Computed values

PBE0-D3(BJ) on r2SCAN+rVV10 geometries predicts that the reaction Si-O + HCl → Si-Cl + H-O of one molecule with one Si-O bond in Si₄O₅N₂ (amorphous) (single reaction site chosen for low ETS and low E_product, 1.64 Å bond, first shell of attacked Si: 3 O and 1 N, of leaving O: 2 Si, θ(Si–O–Si) = 94°) (remark: a learned potential made the glass) has a calculated band gap Eg at Γ of the pristine host (no molecule present) of 5.80 eV, a calculated Γ–Γ gap of the periodic cell at the reactant-complex geometry of 5.82 eV, a calculated band gap Eg at Γ for the transition structure of 5.96 eV and a calculated product-state energy gap of the cell at the Gamma point of 5.77 eV. r2SCAN+rVV10//rev-vdW-DF2 predicts that the reaction MoI4* + H* → MoI3* + HI* on Si-terminated tetragonal MoSi2(112) precovered with 7.3 H per nm² (1.24 nm² cell) (remark: the same calculation in rev-vdW-DF2 missed its lab check on clean surfaces' barriers; the surface itself rearranges; the layer rearranges into a higher form than its reference, and a lower one may exist; it may split as it lands; only an estimate, as no saddle converged) has an ETS − EIS, with the reactants adsorbed separately as the initial state of 2.14 eV. hybrid DFT (HSE06) predicts that Ti on Hf's site next to interstitial N in monoclinic HfO2 (P21/c) (charge 0, spin 1/2, about C1 symmetry, nucleus: Ti with 7 O at 1.94 to 2.54 Å and 1 N at 2.04 Å, part of the defect, 2.04 Å from the atom with the most spin) (remark: transition-metal guests' couplings missed their lab check; this charge is never the stable one; much of the isotropic part may be the PAW potential's error; the orbital term is left out, and may be large) has an isotropic part of the ⁴⁷Ti hyperfine tensor of 1.92 MHz. DFT (r2SCAN) predicts that the F-N pair (F off-centre on a vacant Mo site and interstitial N) in Mo (Im-3m) (108-site supercell, 2.30 Å apart, sharing no host neighbours, F beside 3 Mo, N beside 5 Mo) (remark: not checked against measurements; may include binding to the vacancy beside F; the interaction reaches far, so further shells and periodic images may matter) has a binding energy of the complex (positive if association is favoured) of 1.257 eV.